DFT results

DFT-HSE06 gives Ni₂SiO₄ spinel ([111] axis strained uniaxially by -1%) a net moment of 0.57 μB per atom.